{"formula": "cesium silver rhodium fluoride Cs2AgRhF6", "sg": "Fm-3m", "case": "(110) facet, 6.2 Å film", "xc": "GGA-PBEsol", "calculated E_gap [eV]": 0.80}
{"formula": "As1 Ga1 In2 Sb2(100) surface", "sg": "I-4m2", "case": "4.4 Å film", "xc": "GGA-PBEsol", "calculated E_gap [eV]": 0.81}
{"formula": "Ta-Pd-In compound TaPd9In2", "sg": "I4/mmm", "xc": "r²SCAN", "calculated E_gap [eV]": 0.00}
{"formula": "Sr-Pt-Ga compound SrPt3Ga2", "sg": "P6/mmm", "xc": "HSE06", "calculated E_gap [eV]": 0.00}
{"formula": "CrS2", "sg": "R3m", "xc": "HISS", "calculated E_gap [eV]": 1.01}
{"formula": "nickel tantalum fluoride NiTa2F12", "sg": "P-1", "case": "2D sheet, 1 layer", "xc": "HSE03", "calculated E_gap [eV]": 6.04}
{"formula": "manganese aluminum boride MnAlB", "sg": "C2/m", "case": "(010) facet, 8.7 Å film", "xc": "PBEsol+DMFT", "calculated E_gap [eV]": 0.00}
{"formula": "strontium silver gallium sulfide SrAg2GaS4", "sg": "I-42m", "xc": "HISS", "calculated E_gap [eV]": 0.00}
{"formula": "Sn5SSe4", "sg": "C2/m", "xc": "GGA-PBEsol", "calculated E_gap [eV]": 0.00}
{"formula": "platinum nickel silicide Pt2NiSi4", "sg": "R-3m", "xc": "HISS", "calculated E_gap [eV]": 0.00}
{"formula": "NaAlPH", "sg": "Cmc21", "xc": "HSE06", "calculated E_gap [eV]": 3.15}
{"formula": "FeOsAl4", "sg": "Pmc21", "xc": "r²SCAN+rVV10", "calculated E_gap [eV]": 0.00}
{"formula": "Al1 Cu4 Ga3 Ir4 Zr4", "sg": "P-43m", "xc": "r²SCAN", "calculated E_gap [eV]": 0.00}
{"formula": "CeRuAsO", "sg": "P4/nmm", "case": "(101) surface, 3.6 Å film", "xc": "GGA-PBEsol", "calculated E_gap [eV]": 0.00}
{"formula": "Mg-Pt-In compound MgPtIn", "case": "(110) thin film, about 11 Å thick, with Pb for the outermost In", "xc": "HSE06", "calculated E_gap [eV]": 0.00}
{"formula": "Ti-V compound Ti3V", "sg": "Cmcm", "case": "(010) facet, 8.4 Å film", "xc": "r²SCAN", "calculated E_gap [eV]": 0.00}
{"formula": "Mo-Ir-Pt compound Mo3IrPt2", "sg": "P2/m", "xc": "BEEF-vdW", "calculated E_gap [eV]": 0.00}
{"formula": "Bi2 Ge1 Se5 Sn1(010) surface", "sg": "Cm", "case": "5.8 Å film", "xc": "HISS+SOC", "calculated E_gap [eV]": 1.37}
{"formula": "lithium stannate(100) surface", "sg": "Cmc21", "case": "5.0 Å film", "xc": "LDA", "calculated E_gap [eV]": 2.42}
{"formula": "vanadium boride V3B4", "sg": "C2/m", "xc": "HSE06", "calculated E_gap [eV]": 0.00}
{"formula": "Ba-Mg-Au compound BaMg2Au", "sg": "R3m", "case": "(11-20) facet, 9.6 Å film", "xc": "HSE06", "calculated E_gap [eV]": 0.00}
{"formula": "Cu3Au5In", "sg": "Imm2", "xc": "HISS", "calculated E_gap [eV]": 0.00}
{"formula": "strontium calcium germanide SrCaGe", "sg": "P-62m", "xc": "HSE03+SOC", "remark": "doubtful: the gap is so narrow that the bands may be crossed or inverted", "calculated E_gap [eV]": 0.11}
{"formula": "W-Mo-Co compound W2MoCo3", "sg": "Pmm2", "case": "(110) facet, 8.5 Å film", "xc": "GGA-PBEsol", "calculated E_gap [eV]": 0.00}